First-principles data

When the thallium zinc chloride TlZnCl3 in C2/m is calculated with GGA-PBEsol, the formation energy is -1.11 eV per atom.
We ran HSE on the KH2NiPO5 (100) surface in Pmn21 (5.5 Å film) and found that its electron affinity is 2.24 eV.